monoclinic Ag6Pd2Cr (C2/m) was studied in DFT-PBEsol, where its calculated Eg equals 0.00 eV. Within DFT-PBEsol, tetragonal TaHfK2O6 (P4/mmm) (33% unlike-species pairs, P4/mmm ordering) is found to have a calculated Eg of 0.00 eV. rhombohedral TaS2 (R-3m) (4 GPa) was studied in M06-SX, where its calculated Eg equals 0.00 eV. triclinic C10H9IN2O (P-1) was studied in HSE06+D3, where its calculated Eg equals 3.99 eV. Within M06-SX, monoclinic Cu2CaSiTe3S (Pc) is found to have a calculated Eg of 2.38 eV. Within DFT (r2SCAN), triclinic HgCu2SiS2TeSe (P1) ((001)-plane biaxial strain: -3%) is found to have a calculated Eg of 0.63 eV. tetragonal PbSnCa2AsP (P4mm) was studied in hybrid DFT (HSE06), where its calculated Eg equals 0.00 eV. Within WC, orthorhombic PbY2Si (Amm2) is found to have a calculated Eg of 0.00 eV. rhombohedral In3ScS6 (R32) (38% unlike-species pairs, R32 ordering) was studied in TM, where its calculated Eg equals 1.54 eV. SrMg2Au2Al2 (R-3m) was studied in HISS, where its calculated Eg equals 0.00 eV. Within DFT (LDA), cubic Cd3Pu (Pm-3m) (remark: not the ground state) is found to have a calculated Eg of 0.00 eV. monoclinic Ga5Sb3As2 (C2) was studied in DFT (r2SCAN), where its calculated Eg equals 0.50 eV. trigonal Zn3STe2 (P3m1) ([1-100] axis strained uniaxially by -0.5%) was studied in HSEsol, where its calculated Eg equals 1.07 eV. Within hybrid DFT (HSE06), tetragonal InPd5Lu4 (P4/mmm) (in the unit cell of Sc4Pd5In) is found to have a calculated Eg of 0.00 eV. trigonal Cd3STe2 (P3m1) was studied in M06-SX, where its calculated Eg equals 1.01 eV. MgCd3SeTe3 (P3m1) (-3.6% biaxial strain in the (0001) plane, other dimensions held) was studied in HSEsol, where its calculated Eg equals 1.33 eV. orthorhombic AlTiS3 (Pnma) was studied in DFT-PBEsol, where its calculated Eg equals 0.00 eV. triclinic PdCo2Se4 (P-1) (C2/m ordered phase) was studied in DFT-PBEsol, where its calculated Eg equals 0.00 eV. Within r²SCANh, monoclinic LaLi2SbTe3S (Pm) is found to have a calculated Eg of 1.59 eV. tetragonal SnCo4Fe3 (P4/mmm) was studied in DFT-PBEsol, where its calculated Eg equals 0.00 eV. Experimentally, unstrained TiSi2 (face-centred orthorhombic, Fddd) has a band gap of 0 eV (a metal, no gap). Within HSEsol, hexagonal C40 TiSi2 (uniaxial strain ∥ [1-100]: +1.5%, transverse dimensions constant) is found to have a calculated Eg of 0.00 eV. W2CoPt2Si4 (P3m1) was studied in DFT (r2SCAN), where its calculated Eg equals 0.00 eV. monoclinic Rh2V3 (C2/c) was studied in r²SCAN+rVV10, where its calculated Eg equals 0.00 eV. Within HSE06+D3, trigonal Mo2WSe4Te2 (P3m1) (uniaxial strain ∥ [11-20]: +3.6%, transverse dimensions constant) is found to have a calculated Eg of 0.71 eV.